DFT results

Formula; Symmetry; System; Functional; Remark; Result
amorphous In-Ga oxide (In:Ga = 1:5); -; "O atom (bonded to 1 In and 2 Ga; 3.23 Å from the defect) at an O vacancy (charge +2; the missing O was bonded to 3 Ga; nearest metals Ga at 1.8 Å, Ga at 2.0 Å, Ga at 2.3 Å, Ga at 2.5 Å and Ga at 3.2 Å)"; HSE06 on r2SCAN geometries; "such values missed their lab check; a learned potential made the glass; includes a lasting rearrangement of the glass"; C_Q (e²qQ/h) of ¹⁷O 5.68 MHz
rhombohedral barium titanate; R3m; Sn_Ba; r2SCAN with HSE06 band edges; such peaks were too low in GaN; luminescence band maximum for radiative capture of an electron by the defect with charge +2 0.81 eV
CO2 adsorbed on bare monoclinic HfO2(001); -; coverage 0.95 per nm², intact; r2SCAN+rVV10; the surface is metastable, as it has a lower form; "length of the shortest adsorbate-to-surface C-Hf bond 2.65 Å; length of the shortest adsorbate-to-surface O-Hf bond 2.28 Å; length of the shortest adsorbate-to-surface C-O bond 1.30 Å; largest Δd(C-O) on adsorption 0.147 Å"
rutile tin dioxide; -; In_Sn–Nb_Sn pair, charge +1, spin 1/2, about Cs symmetry, nucleus: Sn with 6 O at 2.05 to 2.08 Å, 4.77 Å from the atom with the most spin, mean of 2 alike; HSE06 hybrid DFT; -; "Voronoi atomic spin population ρ 0.000 electrons; d contribution to the site's PAW-sphere spin magnetisation 0.001 electrons"
VN; P-6m2; interstitial F, under 1 bar of F2, if no compound forms; r2SCAN+rVV10 on rescaled r2SCAN geometries; not checked against measurements; "log₁₀ solubility of F (F/host atomic ratio) at 100 °C -31.4; log₁₀ solubility of F (F/host atomic ratio) at 400 °C -19.8; log₁₀ solubility of F (F/host atomic ratio) at 800 °C -14.4"
clean (110) surface of InAs; -; "N atom (in C2H6N; bonded to 2 C, and to In of the surface) of the adsorbed product of the step SiMe3(NMe2) → SiMe3* + NMe2*, coverage 0.64 per nm²"; r2SCAN ΔSCF on r2SCAN+rVV10 geometries; "its lab check passed, but had no case like this; the product may have lower forms"; BE(N 1s) relative to E_vac of the surface prior to adsorption (single-line experimental calibration) 401.55 eV
amorphous In-Ga-Zn oxide (In:Ga:Zn = 1:4:1); -; "O atom (bonded to 2 Ga and 1 Zn; 3.97 Å from the defect) at an O vacancy (charge 0; the missing O was bonded to 3 Ga; nearest metals Ga at 1.4 Å, Ga at 1.7 Å, Ga at 2.4 Å, Ga at 3.5 Å and In at 3.6 Å)"; r2SCAN meta-GGA; "such values missed their lab check; a learned potential made the glass"; "C_Q (e²qQ/h) of ¹⁷O 5.55 MHz; quadrupolar asymmetry 0.64"
bare Ir(111); -; "C atom (bonded to 3 H and C; one of 4 alike) of intact adsorbed SiH2(NEt2)2, coverage 0.63 per nm²"; PBEsol ΔSCF on r2SCAN+rVV10 geometries; "not checked against measurements; at best metastable, as a reacted form is lower"; core-level C 1s binding-energy shift (relative to C bonded to 3 H and C in gaseous SiH2(NEt2)2, after adding the adsorbate-free surface's work function) -0.48 eV
bare NiSi(010), in the setting Pnma, whose b is the shortest axis; -; "surface Ni atom (bonded to 4 Si, and to O of the adsorbate; 0.1 Å above the adsorbate-free surface's top heavy atom) beside intact adsorbed Si(OEt)4, coverage 0.44 per nm²"; r2SCAN+rVV10; "the thin slab distorts; the surface is metastable, as it has a lower form"; "minimum Ni–Si bond length 2.23 Å; Ni-Si bond length (max) 2.35 Å; Ni–O(ads) bond length 2.21 Å"
Pt; Fm-3m; S on Pt's site at the intrinsic stacking fault on (111); r2SCAN meta-GGA; "this method missed its lab check; a lower structure may be missing"; change in fault energy per 1% of sites, estimated for a dilute random solid solution -23.4 mJ/m²
YF3(010); -; top Y atom (originally bonded to 8 F) carrying 2 HCOO (the surface has 2 F fewer), 1.66 nm² cell; r2SCAN+rVV10; -; "QTAIM charge of the Y atom 2.42 e; total ligand charge by Bader partitioning -1.55 e; Δz(Y), outward positive 0.08 Å; shortest Y-surface bond distance, d_min 2.24 Å; number of remaining Y–surface bonds 7"
monoclinic zirconia; P2₁/c; F_O–Mg_Zr pair, charge 0, spin 1/2, on the O site with 3 Zr at a mean 2.09 Å, about C1 symmetry; HSE06 hybrid DFT; this charge is never the stable one; "spin population summed over all F atoms 0.00 electrons; spin population summed over all Mg atoms 0.00 electrons; spin population summed over all O atoms 1.03 electrons; spin population summed over all Zr atoms -0.03 electrons"
fluorinated β-phase Ga₂O₃(010) with terminal and bridging F densities of 2.9 and 8.7 per nm²; -; "surface Ga atom (bonded to 3 F and 3 O; 1.5 Å below the adsorbate-free surface's top heavy atom) beside reacted SiMe3Cl (split into C3H9Si (on F) and Cl (on Ga)), coverage 0.73 per nm²"; r2SCAN+rVV10; "the surface is metastable, as it has a lower form; other products may be lower"; "minimum Ga–F bond length 1.78 Å; Ga-F bond length (max) 2.05 Å; minimum Ga–O bond length 1.88 Å; Ga-O bond length (max) 2.09 Å"
clean α-Al₂O₃(11̄02) surface; -; "C atom (in C2H3O2; bonded to 2 O and C) of reacted acetic acid (split into C2H3O2 (on Al) and H (on O)), coverage 0.82 per nm²"; r2SCAN on r2SCAN+rVV10 geometries; "other products may be lower; less sure, as electrons probably drifted into a level that the hole pulls down"; "Bader atomic charge q(C) in the core-hole final state, hole charge counted 0.49 e; Bader electrons gained by the adsorbate upon core-hole creation (overestimates the charge transfer) 0.25"
amorphous GaZnO_x (Ga/Zn = 2/1); -; "O atom (bonded to 1 Ga and 2 Zn; 2.68 Å from the defect) at an O vacancy with one H 3.4 Å away (charge +1; as H on metal; the missing O was bonded to 2 Ga and 1 Zn; the metals nearest to the vacant site are Ga at 1.7 Å, Ga at 2.0 Å, Zn at 2.1 Å, Ga at 3.3 Å and Zn at 3.4 Å)"; r2SCAN meta-GGA; "such values missed their lab check; a learned potential made the glass"; "C_Q (e²qQ/h) of ¹⁷O 5.40 MHz; quadrupolar asymmetry 0.46"
Si on Ga's site with added H near the interface of Al2SiO5 on GaN(0001); -; 3.5 Å into the GaN from interface 1, the Ga face, (0001), of GaN against Al2SiO5; HISS; "one site in one model; not checked against measurements"; binding energy relative to an isolated H atom with the Fermi level at the conduction band minimum of GaN (positive = bound) 1.45 eV